DFT results

a-InGaZnO4 (cooling rate 270 K/ps), Ga atom (bonded to 4 O; 3.45 Å from the defect) at an O vacancy (charge +2; the missing O was bonded to 2 In and 1 Ga; nearest metals Ga at 2.1 Å, In at 2.4 Å, In at 2.8 Å, Ga at 3.5 Å and In at 3.8 Å) by r²SCAN (remark: not checked against measurements; a learned potential made the glass; includes a lasting rearrangement of the glass; without the cell's charged background, about 0.2 eV higher per unit of positive charge; with the core hole its sign may differ) -> Ga 1s XPS binding energy shift (initial-state approximation) referenced to the mean of all Ga sites in the defect-free film -0.30 eV, initial-state Ga 1s core-level binding energy shift relative to the same atom in the defect-free structure -0.07 eV
α-cristobalite SiO2(101) with a single-silanol density of 4.9 nm⁻², band of the O-H stretch of weakly hydrogen-bonded OH bonded to Si (one mode per cell) at the reacting site before the step O-H* + Ru(EtCp)(dmpd) → O-Ru(EtCp)* + Hdmpd (dmpd = 2,4-dimethylpentadienyl), 1.6 nm² surface cell by GGA-PBEsol (remark: not checked against measurements) -> IR intensity per cell from the dynamic dipole normal to the surface 15 km/mol